First-principles data

transition-state theory on ωB97M(2)//PBE0-D3(BJ) run on gas-phase reaction PH2(NEtMe) → PH3 + MeN=CHMe (remark: not checked against measurements) finished: log10(k∞/s⁻¹) at 200 °C = -24.6, log10(k∞/s⁻¹) at 300 °C = -18.0, log10(k∞/s⁻¹) at 400 °C = -13.3